According to LDA, SnSiSe4 [P-3m1] (remark: doubtful) has an E_form of 0.37 eV atom⁻¹.
According to SevenNet-0 (machine-learned potential), PtTe [R-3m] (remark: doubtful: it includes the strain energy of another functional's geometry) has an E_form of -0.38 eV atom⁻¹.
At the TPSS level, AgCd2InS4 [Pmn21] (remark: doubtful: it includes the strain energy of another functional's geometry) shows an E_form of -0.49 eV atom⁻¹.
At the PBE level, Tl5AgSe3 [P-62m] shows an E_form of -0.22 eV atom⁻¹.
Measurements on NbO2 (I) find a formation enthalpy of -794.96 kJ/mol, or -2.7464 eV/atom (single crystal, 298.15 K, oxygen bomb calorimetry). At the PBE level, niobium dioxide (NbO2) [I41/a] (remark: doubtful: it includes the strain energy of another functional's geometry) shows an E_form of -2.51 eV atom⁻¹.
According to PBEsol, YBiH2O4 [Pm] has an E_form of -1.98 eV atom⁻¹.
At the rev-vdW-DF2 level, MgSnGe2O4 [Cm] shows an E_form of -1.55 eV atom⁻¹.
According to r2SCAN, GaInSb2 [C2/m] has an E_form of 0.03 eV atom⁻¹.
According to LAK, BiSbSe3 [Immm] (remark: doubtful: it includes the strain energy of another functional's geometry) has an E_form of 0.07 eV atom⁻¹.
At the rev-vdW-DF2 level, Ge2BiGaTe5 [P3m1] (P3m1 ordering, 10% unlike pairs) shows an E_form of -0.13 eV atom⁻¹.
According to PBE, Mn3Co6Al2Sb [P-3m1] has an E_form of -0.27 eV atom⁻¹.
According to PET-MAD-S 1.6 (machine-learned potential), HgZrH6 [R-3m] has an E_form of 0.14 eV atom⁻¹.